Calculated properties

At the r²SCAN+rVV10 shifted to the HSE06 gap level, tetragonal Cs2RbTaTe4 [I-42m, #121] shows a long-wavelength index of refraction of 2.27, a high-frequency dielectric constant ε∞ of 5.15, a RI at 589 nm of 2.70, a zero-frequency electronic birefringence Δn(0) of 0.016, a double refraction for 589 nm light of 0.133 and a direct absorption onset at α = 1 μm⁻¹ of 2.13 eV.